{"formula": "bcc rubidium", "experimental value": "C11 = 2.96 GPa (bcc), C12 = 2.44 GPa (single crystal, 298 K), C44 = 1.71 GPa (cubic, single crystal, 170 K)", "xc": "optB88-vdW", "remark": "from a calculation that gave no moduli", "elastic stiffness constant C11 [GPa]": 3.5, "elastic stiffness constant C12 [GPa]": 3.1, "elastic stiffness constant C13 [GPa]": 3.1, "elastic stiffness constant C33 [GPa]": 3.5, "elastic stiffness constant C44 [GPa]": 2.1, "elastic stiffness constant C66 [GPa]": 2.1}